DFT results

According to DFT (r2SCAN), ZrZn₂In (P4/mmm, tetragonal) has an E_form of -0.36 eV atom⁻¹.
According to DFT (r2SCAN), CsPt₂P₂ (I4/mmm, tetragonal) has an E_form of -0.58 eV atom⁻¹.